When a neutral Cs vacancy defect (Vac_Cs) in Cs2TlCl5 (I4mm) (32-atom supercell, referenced to the pure elements) is calculated with PET-OMat-S+D3(BJ) (machine-learned potential), the formation energy is 5.4 eV.
We ran r2SCAN+D3(BJ) on a F atom occupying an O lattice site (F_O) (next to 2 Al and 1 Pt) in PtAlO4 (I41md) (sublattice concentration 1/16) and found that its energy of substitution is -1.8 eV.
When the (11-20) face of trizirconium tetranitride (Zr3N4) (R-3m) (t_film = 3.4 Å) is calculated with HSE, the EA is 2.6 eV.
When H3Sn2PCO3Cl2 (P-1) is calculated with B1WC, the computed largest E_g near the Fermi energy is 4.331 eV and the computed ε(lowest unoccupied) − ε(highest occupied) is 4.331 eV.
We ran r²SCAN on an In atom occupying an Al lattice site (In_Al) (4-fold site) in Sr2Pt4CuAl3 (P-4m2) (sublattice concentration 1/12) and found that its density of states N(E) averaged over approximately E_F ± 0.4 eV is 0.421 states/eV per atom.
We ran GGA-PBEsol on ordered Hf0.5ZrTi0.5N (Amm2) and found that its lowest optical-branch frequency at the BZ center (negative for an imaginary mode) is 47.50 cm-1.
When the KClF2 (11-20) surface (R-3m) (t_film = 6.5 Å) is calculated with SCAN+rVV10, the EA is 2.7 eV.
We ran GGA-PBEsol on a neutral La-on-Ti antisite defect (La_Ti) in LaTi2Rh2 (I4/mmm) (cell size N_atoms = 25) and found that its density of states N(E) averaged over approximately E_F ± 0.4 eV is 0.884 states/eV per atom.
We ran GGA-PBEsol on InGa2PSb2 (Cm) and found that its θ_D from the mean sound velocity is 261.8 K.
When a neutral Ta vacancy (17-fold site) in Ta5BGe3 (P63/mcm) (36-atom cell) is calculated with r²SCAN, the density of states N(E) averaged over approximately E_F ± 0.4 eV is 0.386 states/eV per atom.
We ran r²SCAN on a Mo atom occupying a Ge lattice site (Mo_Ge) in CaIrO3-type magnesium metagermanate (sublattice concentration 1/6) (remark: doubtful: differences from other cells or methods may come from unequal k-meshes, smearings or other settings) and found that its largest atomic spin magnetic moment is 1.209 μ_B.
When a K atom occupying a Sr lattice site (K_Sr) in cubic perovskite strontium ferrate(IV) (sublattice concentration 1/8) is calculated with r²SCAN (remark: doubtful), the net magnetic moment of the simulation cell (spin only) is 30.72 μ_B.
When Bi substituting for Y (12-fold site) in Y8Te (P-62m) (1 in 24) is calculated with r2SCAN+rVV10, the density of states N(E) averaged over approximately E_F ± 0.4 eV is 1.078 states/eV per atom.
We ran PET-OMat-S (machine-learned potential) on an Au atom occupying a Sn lattice site (Au_Sn) in dicalcium stannate (Ca2SnO4) (Pbam) (sublattice concentration 1/4) and found that its energy of substitution is 5.4 eV.
When the antifluorite dimagnesium silicide (111) surface (t_film = 11.0 Å) is calculated with GGA-PBEsol, the EA is 2.9 eV.
When Ca3Ag2F8 (P2/m) is calculated with r2SCAN+SOC (remark: doubtful: it includes the strain energy of another functional's geometry), the heat of formation is -3.2 eV/atom.
When a neutral Ir-on-Ga antisite defect (Ir_Ga) (10-fold site) in ScIr2Ga4 (R-3m) (49-atom supercell, referenced to the pure elements) is calculated with vdW-DF2 (remark: doubtful: it includes the strain energy of another functional's geometry), the formation energy is 0.3 eV.
We ran revTPSS on a neutral Si vacancy defect (Vac_Si) in RhPtSi (F-43m) (cell size N_atoms = 48) and found that its density of states N(E) averaged over approximately E_F ± 0.4 eV is 0.428 states/eV per atom.
We ran GGA-PBEsol on YFeSi (P4/nmm) and found that its mean atomic volume is 17 Å^3/atom.
When the (10-10) surface of Mg6MnGa2 (P-62m) (6.9 Å film) is calculated with LDA (remark: not the ground state), the density of states N(E) averaged over approximately E_F ± 0.2 eV is 0.759 states/eV per atom, the degree of spin polarisation around E_F is -40.72 % and the largest atomic spin magnetic moment is 3.535 μ_B.
When the (100) surface of Co5NiAl6 (P2/m) (12.0 Å film) is calculated with HSE, the WF is 4.9 eV.
When Y2Se2Te (Immm) is calculated with GGA-PBEsol, the mean atomic volume is 31 Å^3/atom.
We ran HSE on the ordered Hf0.8Zr0.2Co (110) surface (P4/mmm) (t_film = 6.6 Å) (remark: doubtful: it includes the strain energy of another functional's geometry) and found that its surface energy is 2.3 J/m^2.
We ran r²SCAN on La4Ir3Cu (Pmm2) and found that its unit-cell parameter a is 4.029 Å, its b-axis lattice constant is 4.356 Å and its lattice constant c is 11.04 Å.
When a vanadium atom occupying a Mo lattice site in Ta3W2Mo (P3m1) (sublattice concentration 1/6) is calculated with r2SCAN+rVV10, the density of states N(E) averaged over approximately E_F ± 0.4 eV is 0.755 states/eV per atom.
When the Pd8Au2Te (100) surface (C2/m) (t_film = 20.6 Å) is calculated with HSE12s (remark: doubtful: it includes the strain energy of another functional's geometry), the surface energy is 1.4 J/m^2.
When a neutral As vacancy defect (Vac_As) (site 2 of 4) in Ga6NAs4Sb (Cm) (36-atom supercell, referenced to the pure elements) is calculated with r2SCAN+D3(BJ), the formation energy is 1.9 eV.
When a neutral O vacancy (6-fold site) in Ba2PbRuO6 (I4/m) (30-atom cell) is calculated with r²SCAN, the maximum host-atom displacement is 0.427 Å.
When a Bi atom occupying a Ge lattice site (Bi_Ge) in zinc orthogermanate (Zn2GeO4) (I41/amd) (sublattice concentration 1/4) is calculated with vdW-DF2, the energy of substitution is 2.1 eV.
When ordered Cd0.5Hg0.5Ge0.5Si0.5P2 (I-4) is calculated with LDA, the elastic constant C13 is 68.48 GPa, the elastic constant C33 is 115.5 GPa, the elastic constant C44 is 55.80 GPa, the maximum phonon frequency at Γ (simulation cell) is 471.9 cm-1, the isotropic Poisson ratio (VRH) is 0.290 and the polycrystalline P-wave velocity is 5.204 km s⁻¹.
We ran LDA on NbCo3NiAg (R3m) and found that its heat of formation is -0.1 eV/atom.
When the Mn3Fe4 (101) surface (I4/mmm) (t_film = 8.2 Å) is calculated with GGA-PBEsol, the surface energy is 3.2 J/m^2.